- O_i near the a-HfO2/a-InGaZn4O7 interface, depth of 0.1 Å in amorphous HfO2 from interface 2, 1 O neighbor(s) in charge state +2, 2 Hf and 1 In neighbor(s) in charge state -2: TASK (remark: one site in one model; the glass itself may hold the carrier; the same calculation in HSE06 missed its lab check) transition level above valence band of amorphous InGaZn4O7 (+2/+1) 0.42 eV
- interstitial N near the interface of amorphous Al2O3 on amorphous InGaZn4O7, 1.7 Å into the amorphous InGaZn4O7 from interface 1, bonded to 1 Al + 2 O at charge +3, bonded to 1 O + 3 Zn at charge -1: HISS (remark: one site in one model; the glass itself may hold the carrier; the same calculation in HSE06 missed its lab check) transition level above valence band of amorphous InGaZn4O7 (0/-1) 3.28 eV